Computed values

According to r²SCAN+rVV10, adsorbed SiCl₂ on bare Ru(0001) (adsorbed without dissociation, 0.99/nm²) (remark: at best metastable, as a reacted form is lower in r2SCAN+rVV10) has a shortest bond from adsorbate Si to surface Ru of 2.34 Å, a shortest bond from adsorbate Cl to surface Ru of 2.50 Å and a largest change in Si-Cl bond length on adsorption of 0.136 Å.